{"formula": "substrate-free Hf0.5Zr0.5O2 film 6 cation layers thick, cut parallel to the (001) plane of the monoclinic P21/c crystal", "case": "Hf/Zr in alternate layers, double-sided adsorption, 4 H2O per side, cell area 27 Å²", "xc": "one-shot HSE06 on r2SCAN+rVV10 orbitals and geometries", "remark": "not checked against measurements; some molecules are loosely bound and turn easily; sensitive to the arrangement of H", "ionisation potential shift relative to the clean slab (measured from the bulk valence band maximum, averaged over the two faces) [eV]": -1.63}
{"formula": "freestanding HfO2 membrane with (101) faces and 5 cation layers, derived from the tetragonal P42/nmc polymorph", "case": "top and bottom surfaces each with 3 HCl added per 45 Å², Miller indices of the 3.6 × 3.6 × 5.2 Å cell", "xc": "one-shot HSE06 on r2SCAN+rVV10 orbitals and geometries", "remark": "not checked against measurements; it may have no barrier to the lower form; some molecules are loosely bound and turn easily; sensitive to the arrangement of H; only metastable", "ionisation potential shift relative to the clean slab (measured from the bulk valence band maximum, averaged over the two faces) [eV]": 0.84}
{"formula": "freestanding ZrO2 membrane with (101) faces and 5 cation layers, derived from the tetragonal P42/nmc polymorph", "case": "top and bottom surfaces each with 1 HCl added per 45 Å², Miller indices of the 3.6 × 3.6 × 5.2 Å cell", "xc": "one-shot HSE06 on r2SCAN+rVV10 orbitals and geometries", "remark": "not checked against measurements; sensitive to the arrangement of H", "ionisation potential shift relative to the clean slab (measured from the bulk valence band maximum, averaged over the two faces) [eV]": 0.56}